orthorhombic Al<sub>3</sub>CaPt (Pnma); r²SCAN; unscreened plasma energy of free electrons: 3.71 eV; least unscreened plasma energy over polarisations: 2.78 eV; lowest plasmon: 14.87 eV; plasmonic quality −ε1/ε2 at 633 nm: 0.14; sunlight absorbed by an opaque piece: 40 %; daylight through a 10 nm film: 27 %
rhombohedral O<sub>8</sub>RaRh<sub>4</sub> (R-3m); r²SCAN; unscreened plasma energy of free electrons: 1.49 eV; least unscreened plasma energy over polarisations: 0.14 eV; lowest plasmon: 6.76 eV; sunlight absorbed by an opaque piece: 81 %; daylight through a 10 nm film: 87 %; width of hyperbolic range: 0.32 eV
tetragonal MnNi<sub>9</sub>Si<sub>2</sub> (P4/mmm); r²SCAN; unscreened plasma energy of free electrons: 3.31 eV; least unscreened plasma energy over polarisations: 3.16 eV; lowest plasmon: 19.02 eV; plasmonic quality −ε1/ε2 at 633 nm: 0.33; sunlight absorbed by an opaque piece: 35 %; daylight through a 10 nm film: 18 %
Sc4ZrCo5 (P4/mmm); r²SCAN; unscreened plasma energy of free electrons: 4.26 eV; least unscreened plasma energy over polarisations: 4.12 eV; lowest plasmon: 13.81 eV; sunlight absorbed by an opaque piece: 50 %; daylight through a 10 nm film: 24 %; width of hyperbolic range: 0.00 eV